First-principles data

| compound | symmetry | method | result |
|---|---|---|---|
| pyrite-type MgTe2 | Pa-3 | DFT-HSE06 | calculated min. direct gap 1.84 eV; calculated band gap with SOC 1.73 eV; calculated lowest direct bandgap including spin-orbit interaction 1.73 eV |
| TiNb2O7 | Cm | DFT-HSE06 | calculated min. direct gap 3.77 eV; calculated band gap with SOC 3.52 eV |
| NpUCe2N6 | P21/c, No. 14 | DFT-r2SCAN | ρλ product along the least favorable axis 779 ×10⁻¹⁶ Ω m²; transport spin polarization 100 % |
| Li5I4Br | P3m1, No. 156 | r2SCAN+rVV10 | I 5p orbital occupancy per atom 5.7; centroid of the occupied I 5p PDOS (E_VBM = 0) -1.17 eV; Br 4p orbital occupancy per atom 5.7; centroid of the occupied Br 4p PDOS (E_VBM = 0) -1.96 eV |